{"formula": "zinc-blende SiC", "case": "Co incorporated on the Si sublattice", "xc": "HSE06", "d_min(Co–C), q = -2 [Å]": 2.02, "Δr(Co) from the lattice site, q = -2 [Å]": 0.00}